First-principles data

formula  space group  system  theory  remark  surface energy γ [J/m2]
Fe3Ir4(103) surface  I4/mmm, #139  -  DFT-r2SCAN  -  2.7
Cs2PdAs2(110) surface  Cmcm, #63  -  r2SCAN+rVV10  -  0.3
KBaAg2Te4  I4mm  (001) surface  r2SCAN+rVV10  -  0.4
Zr2GeTe  R3m  (01-12) surface  DFT-r2SCAN  -  1.1
Th3C2O(011) surface  Immm, #71  -  r2SCAN+rVV10  -  1.4
Ca4Al6O13  I-43m  (110) surface  r2SCAN+U  may be polar  1.6
Bi2WO6  Aea2  (110) surface  DFT-r2SCAN  -  0.7
CaLaZn10(11-24) surface  P6/mmm, #191  -  DFT-r2SCAN  -  1.2